Benchmark for cubic CaCoO3

Lattice constant a. Measurements give 3.734 Å (cubic perovskite). Calculations give 3.704 Å with PBEsol.